First-principles data

Crystal, Space group, System, Functional, Remark, Result
"gallium zinc oxide (amorphous, 1 Ga per 1 Zn)", -, "O atom (bonded to 2 Ga and 1 Zn; 3.04 Å from the defect) at an O vacancy holding one H (charge -1; as H on metal; the missing O was bonded to 2 Ga and 1 Zn; nearest metals Ga at 1.4 Å, Ga at 2.0 Å, Zn at 2.0 Å, Ga at 3.3 Å and Ga at 3.5 Å)", r2SCAN meta-GGA, such values missed their lab check; a learned potential made the glass; metals trap two of the electrons; includes a lasting rearrangement of the glass, nuclear quadrupole coupling constant C_Q of ¹⁷O 5.42 MHz; asymmetry η_Q of the quadrupole coupling tensor 0.47
Al3Ir, P6_3/mmc, "free-standing (0001) slab, 0.39 nm thick,, 3 atomic layers thick, Al outermost and Al/Ir second on each side, 1.32 Å apart before relaxation, current in the [11-20] direction at 300 K", PBEsol on rescaled r2SCAN geometries, "not checked against measurements; very sensitive to the Fermi level; run without spin, though it may be magnetic", "G_ball/W 3.59 G₀/nm; ballistic Landauer conductance per cross-sectional area G/A 0.720 ×10¹⁵ S/m²; ballistic conductance per unit area relative to bulk 2.68; bulk-normalized conductivity (CRTA, same τ as bulk) 1.31"